With detailed balance with unit sticking on rev-vdW-DF2, we obtain for CH3NC(CH3)NCH2 adsorbed on the Co/Si termination of CoSi2(110) (remark: this method missed its lab check on binding energies) a log10 k_des(200 °C) in s⁻¹ of -15.4, a log10 k_des(300 °C) in s⁻¹ of -9.3 and a log10 k_des(400 °C) in s⁻¹ of -5.1.
Calculations on a Ga_Zr center in baddeleyite (ZrO2) (charge 0, spin 1/2, about C1 symmetry, nucleus: O with 1 Ga at 2.03 Å and 2 Zr at 2.03 to 2.05 Å, 2.71 Å from the atom with the most spin) with PBEsol on HSE06 geometries (remark: a lower, rearranged state exists) yield a ¹⁷O isotropic hyperfine coupling constant of -2.06 MHz, an anisotropic ¹⁷O hyperfine coupling constant b (A∥ = a + 2b) of -8.33 MHz, an eQV_zz/h at the ¹⁷O nucleus of -0.72 MHz and a N↑ − N↓ in the atom's Voronoi cell of 0.051 electrons.
With harmonic transition-state theory on RPBE//rev-vdW-DF2, we obtain for the reaction Si2Cl6* → SiCl2SiCl3* + Cl* on Si-terminated PtSi(011) (axes b < a < c) precovered with 5.7 Cl per nm² (1.58 nm² cell) (remark: the surface itself rearranges; DFT didn't follow the whole path; may be too fast, as any rise to the separated fragments isn't counted; the reactant is unbound in this method, so this means little) a log10 of the rate constant of the forward reaction in s⁻¹ at 200 °C of -25.2, a log10 of the rate constant of the forward reaction in s⁻¹ at 300 °C of -18.8 and a log10 of the rate constant of the forward reaction in s⁻¹ at 400 °C of -14.2.
Calculations on rhombohedral GeTe (R3m, no. 160) (polar rhombohedral, pulled along [10-11], all other stress components relaxed to zero) with r2SCAN yield a lateral strain normal to both the tensile axis and [-12-10] at 13.8% elongation of -0.2 %, a lateral strain normal to both the tensile axis and [-12-10] at 15% elongation of -0.1 % and a lateral strain normal to both the tensile axis and [-12-10] at 17.5% elongation of 0.5 %.
With r2SCAN+rVV10, we obtain for a shorted capacitor of polar (Pca21) Hf0.5Zr0.5O2 (001) between Ti-ended TiB2(0001) electrodes (8 cation planes thick, ordered alloy, AlB2-type TiB2 strained to fit the film, abrupt single-domain model, polarization counted from cubic fluorite) (remark: this method missed its lab check; a band edge is near the Fermi level in r2SCAN+rVV10, so carriers may spill into the film; electrons in the film probably pin an interface's barrier; includes any change in the interface's bonding) a change in the interfacial barrier EC − EF on ferroelectric switching (P away from minus toward the electrode) of 0.70 eV.
With PBEsol on rescaled r2SCAN geometries, we obtain for B migration by the interstitial mechanism in Ta2AlC (P63/mmc) (at rest B takes a site of C and pushes that atom out) (remark: not checked against measurements; the lowest interstitial has a host atom off its site, which may take a high barrier to reach; in the undisturbed crystal it would dissolve less, bind to vacancies more strongly and perhaps move faster; reaching this path from the most stable site may cost more) an Em in the (001) plane (w/o ZPE) of 1.09 eV and a migration energy Em within the (001) plane including r2SCAN ZPE of 1.04 eV.
Calculations on Ta on Hf's site next to Y on Hf's site in monoclinic HfO2 (P21/c) (charge -1, spin 1/2, about C1 symmetry, nucleus: Hf with 7 O at 2.04 to 2.24 Å, 3.41 Å from the atom with the most spin) with PBEsol on HSE06 geometries yield a N↑ − N↓ in the atom's Voronoi cell of 0.013 electrons.
Calculations on a surface N atom (bonded to 2 Si, and to C of the adsorbate; 0.2 Å below the adsorbate-free surface's top heavy atom) beside reacted hexafluorobutadiene (split into C2F3 (on N and Si), C2F2 (on N and Si) and F (on Si)) on bare β-Si3N4 (0001) surface (coverage 0.67 × 10¹⁴ cm⁻²) with r2SCAN ΔSCF on r2SCAN+rVV10 geometries (remark: its lab check passed, but had no case like this; the surface is metastable, as it has a lower form; other products may be lower; less sure, as electrons probably drifted into a level that the hole pulls down) yield a N 1s BE (vs. E_vac of the adsorbate-free surface, one-point calibration to experiment) of 405.36 eV, a N 1s core-level shift with respect to the substrate line of 2.73 eV and a final-state contribution to the N 1s core-level shift relative to the substrate peak of -0.17 eV.
Calculations on the band of the Si-O stretch of O bonded to Hf and Si (mixed with the symmetric Hf-O stretch of O bonded to Hf and Si; the higher in wavenumber of 2 such; one mode per cell) at the reacting site after the step O-H* + O-HfBr3* → (O)2HfBr2* + HBr (earlier: HfBr4 binds at O-H and loses Br as HBr) on amorphous SiO2 with 4.1 OH per nm² (1.5 nm² cell) with PBEsol (remark: one small patch, and a learned potential made the glass; the product may have lower forms) yield an average bond length for the stretching mode of 1.628 Å.
With rev-vdW-DF2, we obtain for atomic H adsorbed on Mo(110) precovered with 10.7 CO per nm² (1.12 nm² cell) a net QTAIM charge on the adsorbate of -0.37 e, a work function shift upon adsorption of 0.00 eV and a highest harmonic vibrational frequency of the adsorbate of 1271 1/cm.
Calculations on (CH3)2NNH2(a) → CH3N(CH2)NH2(a) + H(a) on the Ir(111) surface with a preadsorbed chlorine density of 7.8 atoms/nm² (periodic surface cell of 1.03 square nanometres) with harmonic transition-state theory on r2SCAN+rVV10//rev-vdW-DF2 (remark: the same calculation in rev-vdW-DF2 missed its lab check on clean surfaces' barriers; the search may have missed a lower arrangement of the layer; may be too fast, as any rise to the separated fragments isn't counted) yield a log10 of the rate constant of the forward reaction in s⁻¹ at 200 °C of 5.6, a log10 of the rate constant of the forward reaction in s⁻¹ at 300 °C of 6.9 and a log10 of the rate constant of the forward reaction in s⁻¹ at 400 °C of 7.8.
With vdW-DF2, we obtain for NH2 on clean Nb(110) (undissociated, 0.81 molecules/nm²) a shortest bond from adsorbate N to surface Nb of 2.30 Å.
Calculations on a N_O-N_O pair in cassiterite (SnO2) (charge 0, spin 1, about C2h symmetry, nucleus: O with 3 Sn at 2.06 to 2.08 Å, 2.92 Å from the atom with the most spin, mean of 4 alike) with HSE06 yield a ¹⁷O isotropic hyperfine coupling constant of -1.59 MHz, an anisotropic ¹⁷O hyperfine coupling constant b (A∥ = a + 2b) of -1.79 MHz, an eQV_zz/h at the ¹⁷O nucleus of 6.34 MHz, an EFG asymmetry (Vxx − Vyy)/Vzz of 0.11, a N↑ − N↓ in the atom's Voronoi cell of 0.020 electrons and a local s-channel spin population (PAW-sphere projection) of 0.001 electrons.
Calculations on an As dangling bond backed by one each of Al, Ga and In, with an S atom added, near the interface of Al2O3 on As-terminated In0.5Ga0.5As(001) (0.8 Å inside In0.5Ga0.5As from interface 2, where its bottom As-terminated (001) surface meets Al2O3) with HSE06 (remark: one site in one model; the passivant also bonds to other atoms; this method missed its lab check) yield a one third of the trace of the 75As hyperfine tensor A, atom with the most spin, charge state 0 of 101.6 MHz.
Calculations on the band of the wag of CH2 bonded to C and N (mixed with the umbrella of CH3 bonded to C; 3 modes per cell) at the reacting site after the step N-H* + Hf(NEtMe)4 → N-Hf(NEtMe)3* + HNEtMe on Si(100)-(2×1), with one NH2 and one H on each dimer, and every NH2 on the same side of the row (1.2 nm² cell) with r2SCAN+rVV10 (remark: the product may have lower forms) yield an intensity-weighted average harmonic wavenumber of 1374 1/cm.
With r2SCAN, we obtain for Be on Ga's site next to C on O's site in β-Ga2O3 (C2/m) (charge +1, at a 4-fold site of Ga, 4-fold site of Ga and a 3-fold site of O, C1 symmetry) a C-O bond distance at the defect site of 1.273 Å, a ⟨d(Be–O)⟩ over 2 O neighbors of the defect Be of 1.529 Å and a total spin magnetic moment of 0 μB.